Calculations on a 2D sheet of Hf2S3Se3Ta in #146 (2 layers) with HSE06+D3(BJ) yield a density of states within about 0.2 eV of the Fermi energy of 0.351 states/eV per atom.

With DFT (r2SCAN), we obtain for the (10-10) surface of Pd6SnSb2 in P-62m (12.9 Å film) a calculated band-gap energy of 0.0 eV.